Simulation summary

| crystal | case | theory | remark | result |
|---|---|---|---|---|
| a shorted capacitor of wurtzite GaN (0001) between IrO2-ended SrIrO3(001) electrodes | 8 cation planes thick, cubic perovskite SrIrO3 strained to fit the film, single domain | PBEsol with a finer k-mesh on r2SCAN+rVV10 geometries | the same calculation in HSE06 missed its lab check; an electrode reconstructed; an interface reacted; sensitive to spin; in GaN, electron barriers came out too high and hole barriers too low | electron barrier (interface that the polarization points away from) 0.95 eV; electron barrier (interface that the polarization points toward) 0.78 eV; hole barrier (interface that the polarization points away from) 0.97 eV; hole barrier (interface that the polarization points toward) 1.14 eV |
| amorphous InGaO_x (In/Ga = 1/5) | O atom (bonded to 3 Ga; 2.69 Å from the defect) at an O vacancy holding one H (charge +1; as H on metal; the missing O was bonded to 4 Ga; nearest metals Ga at 1.9 Å, Ga at 2.2 Å, Ga at 2.3 Å, Ga at 2.5 Å and Ga at 3.3 Å) | HSE06 on r2SCAN geometries | such values missed their lab check; a learned potential made the glass | quadrupole coupling C_Q of ¹⁷O 6.51 MHz |